- Be2Zn2TeS3 [Cm]: LDA calculated band gap 1.21 eV